We ran DFT-LDA on a (010)-oriented slab of La3RuSn (film thickness ~7 Å, plane indexed on the ordered lattice) and found that its density of states within about 0.2 eV of the Fermi level is 0.876 states/eV per atom.
We ran r2SCAN meta-GGA on a neutral arsenic-site vacancy (V(As)) in SrPd2SiAs (space group I4mm) (supercell size: 25 atoms) and found that its mean outward shift of the defect site's first shell of neighbours is 0.257 Å and its largest shift of a host atom is 0.288 Å.